Computed values

| Compound | System | Method | Remark | Result |
|---|---|---|---|---|
| (101) surface of α-cristobalite SiO2 with 4.9 Q³ silanols per nm² | reaction Sn-O-H* + ZnEt2 → Sn-O-ZnEt* + C2H6 (next cycle's ligand exchange; following O-H* + SnCl4 → O-SnCl3* + HCl and then O-SnCl3* + H2O → O-SnCl2(OH)* + HCl and then O-SnCl2(OH)* + H2O → O-SnCl(OH)2* + HCl and then O-SnCl(OH)2* + H2O → O-Sn(OH)3* + HCl; the grafted Sn is bonded to one O and one OH of the surface), 1.63 nm² cell | r2SCAN+rVV10 | the starting surface has a lower form | ZPE contribution to E_a (from the adsorbed state) -0.12 eV; zero-point vibrational energy (ZPVE) correction to the transition state energy with respect to the isolated reactants -0.09 eV; ZPE contribution to the adsorption energy of the intact reactant 0.03 eV; ΔE_ZPE of reaction, separated products minus separated reactants 0.02 eV |
| H-covered Si(110) with one adatom bound to each topmost Si | etch step H2O2(g) → H2O (near the surface, with no covalent bond to it) + O (on the site's own Si and its neighbour Si), with the surface's Si-Si parted (the first reaction of H2O2 near the Si-Si back bond of (*Si)(*SiH)SiF2; once the site has reacted with 1 HF), 1.25 nm² cell | r2SCAN+rVV10 | - | zero-point vibrational energy (ZPVE) correction to the barrier height from the adsorbed state -0.03 eV; zero-point correction to the barrier measured from the separated reactants 0.01 eV; change in zero-point energy upon adsorption, before reaction 0.05 eV; ΔZPE of reaction, from isolated reactants to product 0.05 eV |
| clean InP(001)-(2×4) mixed-dimer reconstruction | reaction H2Se(g) → SeH* + H* (dissociative adsorption; SeH goes to the In atom and H to the P atom) at the two atoms of one dimer (bare In and bare P), 2.77 nm² cell | r2SCAN+rVV10 | - | ZPE contribution to E_a (from the adsorbed state) -0.07 eV; zero-point vibrational energy (ZPVE) correction to the transition state energy with respect to the isolated reactants -0.02 eV; ZPE contribution to the adsorption energy of the intact reactant 0.04 eV; ΔZPE of reaction from the separated reactants to the product 0.05 eV |
| otherwise bare AlN(10-10) surface | reaction GaCl2* + H* → GaCl* + HCl(g) (elimination from an adsorbed fragment; the group's Cl leaves with the other site's H) at two bonded surface atoms (Al-H and N-GaCl2), 1.23 nm² cell | r2SCAN+rVV10 | the saddle covers only part of the step; the surface rearranged as it relaxed | zero-point correction to the reaction barrier -0.03 eV |
| bare (110) facet of GaP | etch step *GaBr + HBr(g) → *GaBr-Br + H (on 1 P), where Br is shared with Ga (HBr splitting its H-Br bond; once the site has reacted with 1 HBr), 1.25 nm² cell | r2SCAN+rVV10 | the saddle covers only a later part of the step | ZPVE correction to the energy barrier measured from the first point of the pathway 0.00 eV; ΔZPE‡ (separated reactants → TS) 0.08 eV |
| OH-functionalized amorphous Ta2O5 at 4.7 OH/nm² | etch step *Ta + *OH + HBr(g) → *Ta-Br + H2O(g) (HBr turning OH into H2O), at a site with one Ta that starts bonded to O at 1.86, O at 1.90, O at 1.93, O at 1.97, O at 2.16 and O at 2.17 Å, 1.27 nm² cell | r2SCAN+rVV10 | one patch of a glass that a learned potential made; the saddle covers only a later part of the step; the surface is metastable, as it has a lower form | zero-point correction to the activation barrier (from the start of the path) 0.01 eV; zero-point correction to the barrier measured from the separated reactants 0.15 eV |
| clean Si0.5Ge0.5(001)-(2×1) with a_in-plane = a_Si (ε = −2.0%) | reaction PH3(g) → PH2* + H* (dissociative adsorption; PH2 goes to the Si atom and H to the Ge atom) at the two atoms of one dimer (bare Si and bare Ge), 2.36 nm² cell | r2SCAN+rVV10 | one random arrangement of the alloy | ZPE(TS) − ZPE(adsorbed state) -0.11 eV; difference in zero-point energy between the transition state and the separated reactants -0.01 eV; change in zero-point energy on adsorption, before reaction 0.10 eV; ΔZPE of reaction (separated reactants → product) 0.05 eV |
| otherwise clean GaAs(001) c(4x4)α | reaction AsH3(g) + Cl* → AsH2* + HCl(g) (exchange with a surface group; the molecule's H atom bonds to the surface group's Cl atom, and the rest of the molecule stays on the surface) at a surface Ga atom, a neighbouring As bears H, the dimer is the middle one of its block, 1.28 nm² cell | r2SCAN+rVV10 | - | ZPE(TS) − ZPE(adsorbed state) -0.11 eV; difference in zero-point energy between the transition state and the separated reactants -0.05 eV; change in zero-point energy on adsorption, before reaction 0.06 eV; ZPE contribution to the overall reaction energy, with reactants and products both at infinite separation -0.02 eV |